Computed values

Task: estimate the DFT-r2SCAN result for rutile MgF2 [P42/mnm].
Answer: bulk modulus B0 105 GPa
In experiments on it, the bulk modulus is 101.5 GPa (rutile, single crystal, 293 K, adiabatic, Hill average from single-crystal constants, ultrasonic pulse).

Q: What does DFT-r2SCAN give for Pt₇Cu₅ [Pmm2, No. 25]?
A: The bulk modulus B0 is 222 GPa.

Task: estimate the DFT-r2SCAN result for Sr3MgSi8 [R32].
Answer: bulk modulus B0 64 GPa

Q: What does DFT-r2SCAN give for ZnAlBS₄ [I4̄, No. 82]?
A: The bulk modulus B0 is 69 GPa.

Task: estimate the r2SCAN+U result for Li₃Co₃Ge₆O₁₆ [P2₁, No. 4].
Answer: bulk modulus B0 151 GPa

Q: What does DFT-r2SCAN give for A15 Nb₃Sb?
A: The bulk modulus B0 is 180 GPa.

Task: estimate the r2SCAN+rVV10 result for HfZnAl2 [P4/mmm].
Answer: bulk modulus B0 118 GPa

Q: What does r2SCAN+rVV10 give for MgSiAsP [I2₁2₁2₁, No. 24]?
A: The bulk modulus B0 is 73 GPa.

Task: estimate the DFT-PBEsol result for ScZrBi [I4/mmm, No. 139].
Answer: bulk modulus B0 82 GPa

Task: estimate the DFT-r2SCAN result for Sr₂Sc₂(B₂O₅)(BO₃)₂ [P1̄, No. 2].
Answer: bulk modulus B0 114 GPa

Task: estimate the DFT-r2SCAN result for L10 PdCd.
Answer: bulk modulus B0 129 GPa

Q: What does r2SCAN+rVV10 give for Na₂MgGeTe₄ [I4̄2m, No. 121]?
A: The bulk modulus B0 is 25 GPa.

Q: What does r2SCAN+rVV10 give for Cs₂W₃O₉(TeO₃) [P6₃, No. 173]?
A: The bulk modulus B0 is 64 GPa.

Q: What does DFT-r2SCAN give for Fe3NiN [Pm-3m]?
A: The bulk modulus B0 is 205 GPa.

Task: estimate the DFT-r2SCAN result for Sc8Se3S4 [C2/m].
Answer: bulk modulus B0 88 GPa

Q: What does DFT-r2SCAN give for NaZn₂GaTe₄ [I4̄, No. 82]?
A: The bulk modulus B0 is 39 GPa.